Calculated properties

MnOF [P41212, no. 92]
functional: r2SCAN + spin-orbit coupling
magnetocrystalline anisotropy K: 0.019 MJ/m³
magnetic anisotropy energy (MAE): 0.0039 meV per magnetic atom

MoSeS/Bi2Se3 heterobilayer
functional: r2SCAN+rVV10
interface dipole (ID): 0.008 eV

Sc2Fe3Cu [P63/mmc]
functional: r2SCAN + spin-orbit coupling
magnetocrystalline anisotropy K: 0.68 MJ/m³
magnetic anisotropy energy (MAE): 0.13 meV per magnetic atom
magnetic anisotropy field HK: 2.3 T
hardness parameter κ: 1.25
upper bound on (BH)_max: 109 kJ/m³

Co4Ir [I4/m, no. 87]
functional: r2SCAN + spin-orbit coupling
magnetocrystalline anisotropy K: -5.17 MJ/m³
magnetic anisotropy energy (MAE): -0.48 meV per magnetic atom

tetragonal InGaAs2 (001) [zincblende (100)]/tetragonal ZnSnP2 (100) interface, lattice match 2
functional: r2SCAN+rVV10
remark: not checked against measurements
VBM of InGaAs2 relative to ZnSnP2: 0.28 eV
CBM of InGaAs2 relative to ZnSnP2: -0.78 eV

MnCo5 [C2/m, no. 12]
functional: r2SCAN + spin-orbit coupling
Mn orbital moment for magnetization along the b axis: 0.020 μ_B
m_orb(Mn) for M ∥ [0.20 0 1]: 0.016 μ_B

Y2VIr4Si3 [P-4m2, no. 115]
functional: r2SCAN + spin-orbit coupling
magnetocrystalline anisotropy K: 0.20 MJ/m³
magnetic anisotropy energy (MAE): 0.21 meV per magnetic atom

Cu2CdGeTe3Se [Cm]
functional: r2SCAN+rVV10
root-mean-square displacement of Cu along one axis at 298 K: 0.136 Å
root-mean-square displacement of Cd along one axis at 298 K: 0.135 Å
root-mean-square displacement of Ge along one axis at 298 K: 0.102 Å
root-mean-square displacement of Te along one axis at 298 K: 0.109 Å
root-mean-square displacement of Se along one axis at 298 K: 0.109 Å